{"compound": "the reaction TaBr5(g) + 7/3 [AlI3]2(g) + 7 H2(g) → Al3Ta(s) + 5/3 AlBr3(g) + 14 HI(g)", "method": "optB88-vdW//rev-vdW-DF2", "remark": "this method missed its lab check, putting depositions too far uphill", "ΔE_rxn (electronic) [eV]": 13.77, "reaction Gibbs energy at 200 °C with all gaseous species at partial pressures of 1 bar [eV]": 9.44, "reaction Gibbs energy at 300 °C with all gaseous species at partial pressures of 1 bar [eV]": 8.64, "reaction Gibbs energy at 400 °C with all gaseous species at partial pressures of 1 bar [eV]": 7.87}
{"compound": "elementary step MoO₂F* + * → MoOF* + O* on Mo(111)", "method": "rev-vdW-DF2", "remark": "this method puts whole depositions too far uphill", "energy change of the surface reaction, each species adsorbed on its own [eV]": 0.43}
{"compound": "gas-phase dissociative electron attachment e⁻ + Nb(NtBu)(NEt2) → Nb(NtBu) + NEt2⁻", "method": "PBE0-D3(BJ)//ωB97X-D3(BJ)", "remark": "not checked against measurements; a ground state's spin is unsure", "thermodynamic threshold energy at 0 K [eV]": 2.57}
{"compound": "gas-phase reaction GaH3 + H2S → GaH2(SH) + H2", "method": "transition-state theory on PBE0-D3(BJ)", "remark": "not checked against measurements; the barrier from the reactants' complex may be much higher", "common logarithm of the pseudo-unimolecular rate constant in s⁻¹ at 200 °C with the co-reactant at 100 Pa": 1.7, "common logarithm of the pseudo-unimolecular rate constant in s⁻¹ at 300 °C with the co-reactant at 100 Pa": 2.1, "common logarithm of the pseudo-unimolecular rate constant in s⁻¹ at 400 °C with the co-reactant at 100 Pa": 2.3}
{"compound": "clean m-ZrO₂(1̄11)", "system": "top Zr atom (originally bonded to 6 O) carrying 4 acac (the surface has 4 H on its O atoms), lateral cell area of 1.33 nm²", "method": "r2SCAN+rVV10", "remark": "a state may be metastable; crowded by its periodic images", "Bader charge on Zr [e]": 2.72, "Σq_Bader over the ligands [e]": -2.98, "outward displacement of the Zr atom [Å]": 2.05, "minimum bond length of the Zr atom to the surface [Å]": 1.94, "remaining back-bond count of the Zr atom to the surface": 2}
{"compound": "gas-phase dissociative electron attachment e⁻ + SnMe3(OiPr) → SnMe2(OiPr)⁻ + CH3", "method": "ωB97M-V//ωB97X-D3(BJ)", "remark": "not checked against measurements", "thermodynamic threshold energy at 0 K [eV]": 0.96}
{"compound": "Mo(NH₂)Br₃* decomposition to Mo(NH₂)Br₂* + Br* over Mo/N-terminated β-Mo₂N(001)", "method": "rev-vdW-DF2", "breaking Mo-Br bond distance at the TS [Å]": 3.46, "absolute value of the transition-state imaginary frequency, frozen slab [1/cm]": 31, "Q_ads^TS (Bader, net) [e]": -1.22, "ZPVE correction to the forward barrier height [eV]": -0.02}
{"compound": "reaction ScBr* → Sc* + Br* on Al/Sc-terminated Al3Sc(111) precovered with 12.1 N per nm²", "system": "simulation cell of 1.16 nm² in the surface plane", "method": "RPBE//rev-vdW-DF2", "remark": "this method puts whole depositions too far uphill; the surface itself rearranges; the layer rearranges into a higher form than its reference, and a lower one may exist; the layer rearranges into a lower form than its reference; an adsorbed state may be short-lived; the layer has a lower arrangement that the search missed; may include a further rebuilding of the surface", "energy change of the surface reaction, each species adsorbed on its own [eV]": 0.20}
{"compound": "single gas-phase pair of neutral Br and Xe atoms", "system": "b = 0 trajectory on the lowest electronic state found, as a function of relative translational energy", "method": "scalar-relativistic ωB97M-V", "remark": "not checked against measurements", "r_min(E = 1 eV) [Å]": 2.489, "r_min(E = 3 eV) [Å]": 2.226, "r_min(E = 10 eV) [Å]": 1.897, "r_min(E = 30 eV) [Å]": 1.576, "r_min(E = 100 eV) [Å]": 1.238, "r_min(E = 300 eV) [Å]": 0.947}
{"compound": "amorphous InGaZnO₄", "system": "O atom (of a hydroxyl; neighbours In at 2.09 Å (which has 5 O), Zn at 2.09 Å (4 O), In at 2.27 Å (6 O); H at 1.001 Å; 1.0 Å from the defect) at interstitial H (charge +1; as a hydroxyl; nearest metals In at 2.4 Å, In at 2.7 Å, Zn at 2.8 Å, Ga at 2.8 Å and In at 2.9 Å)", "method": "r²SCAN", "remark": "such values missed their lab check; a learned potential made the glass", "C_Q (e²qQ/h) of ¹⁷O [MHz]": -4.07, "EFG tensor asymmetry": 0.73}
{"compound": "the gas-phase dissociative electron attachment e⁻ + Ru(MeCp)(dmpd) → Ru(dmpd)⁻ + MeCp", "system": "dmpd: 2,4-dimethylpentadienyl", "method": "ωB97M-V//ωB97X-D3(BJ)", "remark": "not checked against measurements", "thermodynamic threshold energy at 0 K [eV]": 4.86}
{"compound": "amorphous In-Ga-O with In:Ga = 2:1", "system": "O atom (bonded to 4 In; 3.39 Å from the defect) at an O vacancy (charge 0; the missing O was bonded to 2 In and 1 Ga; nearest metals In at 1.7 Å, In at 1.7 Å, Ga at 2.6 Å, Ga at 3.1 Å and Ga at 3.3 Å)", "method": "LAK on r2SCAN geometries", "remark": "such values missed their lab check; a learned potential made the glass; it may ionize in a larger cell", "C_Q (e²qQ/h) of ¹⁷O [MHz]": 1.82}
{"compound": "single Ti atom on free-standing monolayer 1H-WS₂ with one S of the top layer substituted by O", "system": "adsorption geometry, approach from the underside", "method": "r2SCAN+rVV10", "Bader effective charge of Ti, positive for electron loss [e]": 1.10, "Ti magnetic moment (Hirshfeld) [μ_B]": 2.26, "total spin moment M_tot [μ_B]": 4, "minimum Ti–S separation [Å]": 2.36, "minimum Ti–W separation [Å]": 3.02}
{"compound": "clean Ru(0001)", "system": "reaction HfCp2Cl2 → C10H9Cl2Hf* + H* (by C-H scission; HfCp2Cl2 = dichlorobis(cyclopentadienyl)hafnium) at a full inhibitor layer of butanethiol (bound by BuSH → C4H9S* + ½ H2; 5.7 per nm²), less one molecule per cell,, lateral cell area: 1.57 nm²", "method": "r2SCAN+rVV10", "remark": "not checked against measurements", "final-state energy with products adsorbed, relative to reactants at infinite separation [eV]": 0.46}
{"compound": "surface step cyclo[CH(SiH₂)CHCHCHCH]* → (Cp)* + SiH₂* on the Ru/Si-terminated CsCl-type RuSi(110) surface", "method": "RPBE//rev-vdW-DF2", "remark": "not checked against measurements", "energy change of the surface reaction, each species adsorbed on its own [eV]": 0.49}
{"compound": "reaction Ti(HN(CH3)2)(N(CH3)2)2Cp(NH)* → Ti(N(CH3)2)2Cp(NH)* + HN(CH3)2* on N/Ti-terminated TiN(100)", "method": "r2SCAN+rVV10//rev-vdW-DF2", "remark": "the same calculation in rev-vdW-DF2 missed its lab check; the barrier may be far too high, as the path may not begin at the reactant's lowest pose", "activation energy from the adsorbed reactant [eV]": 1.51}